r2SCAN+rVV10 predicts that CsTbZnS3 (space group #63) (remark: 4f levels left out) has an energy above the convex hull of 0.0 meV/atom and a ρ of 4.68 g/cm^3. r2SCAN gives TiPt7Ge2 (space group #139) an average volume per atom of 16 A^3/atom. r2SCAN gives TbErAg2S4 (space group Cmm2) an effective mass of electrons of 0.55 m₀. r2SCAN+U shifted to the HSE06 gap predicts that BaHo2CoO5 (space group #62) (remark: 4f levels left out) has a direct absorption onset at α = 1 μm⁻¹ of 4.00 eV, a computed onset energy in excess of the band gap E_g of 0.13 eV, a direct absorption onset at α = 10 μm⁻¹ of 5.28 eV, an α at 589 nm (direct transitions only) of 0.00 per μm and a limiting efficiency of a 0.5-micrometre-thick solar cell based on the direct absorption spectrum of 0.0 %. r2SCAN predicts that BaAgAu3 (space group #63) has a Ba 5p orbital occupancy per atom of 6.0, a centroid of the occupied Ba 5p PDOS (E_F = 0) of -13.73 eV, an Ag 4d orbital occupancy per atom of 9.9, a centroid of the occupied Ag 4d PDOS (E_F = 0) of -4.48 eV, an Au 5d orbital occupancy per atom of 9.8 and a centroid of the occupied Au 5d PDOS (E_F = 0) of -4.08 eV. r2SCAN+rVV10 predicts that double perovskite Cs2NaYBr6 has a B_0 of 21 GPa. r2SCAN+rVV10 predicts that Fr2LiTaSe4 (space group #70) has a minimum tantalum–selenium bond distance d_min of 2.40 Å, a minimum lithium–selenium bond distance d_min of 2.54 Å and a minimum francium–selenium bond distance d_min of 3.74 Å. r2SCAN gives Nd7O5(SeO3)4Cl3 (space group P-1) a hole effective mass at 8° from the normal to the bc plane of 7.6 m₀, an effective hole mass along a direction tilted 18° from the normal to the a–b plane of 14 m₀ and a hole mass m_h at 19° off the b-axis of 26 m₀.